Computed values

r2SCAN meta-GGA predicts that ordered Sr0.5Ca0.5As (space group #189) has a powder d of 2.68 pm/V, a largest d with pump and harmonic polarised alike of 3.88 pm/V and a Miller ratio of 0.009 pm/V.
r2SCAN meta-GGA predicts that Sr2Si5N8 (space group #31) has a powder d of 1.35 pm/V, a largest d with pump and harmonic polarised alike of 2.02 pm/V and a Miller ratio of 0.039 pm/V.
r²SCAN+rVV10 predicts that intermetallic K2AgBi (space group #63) has a powder d of 0.00 pm/V and a largest d with pump and harmonic polarised alike of 0.00 pm/V.
r2SCAN meta-GGA predicts that TiP2S6 (space group R3) has a powder d of 25.5 pm/V, a largest d with pump and harmonic polarised alike of 37.0 pm/V and a Miller ratio of 0.094 pm/V.
r2SCAN meta-GGA gives Al17O21N3 (space group #1) a powder d of 0.10 pm/V, a largest d with pump and harmonic polarised alike of 0.17 pm/V and a Miller ratio of 0.010 pm/V.
r2SCAN meta-GGA gives Cs2Al2As2O7 (space group Imm2) a powder d of 1.06 pm/V, a largest d with pump and harmonic polarised alike of 1.62 pm/V and a Miller ratio of 0.184 pm/V.
r2SCAN meta-GGA predicts that Cs2Ba2C3O9 (space group #199) has a powder d of 0.21 pm/V, a largest d with pump and harmonic polarised alike of 0.28 pm/V, a refractive index of 1.629 and a Miller ratio of 0.046 pm/V.
r2SCAN meta-GGA gives YMgCuP2 (space group P3m1) a powder d of 25.9 pm/V, a largest d with pump and harmonic polarised alike of 33.8 pm/V and a Miller ratio of 0.019 pm/V.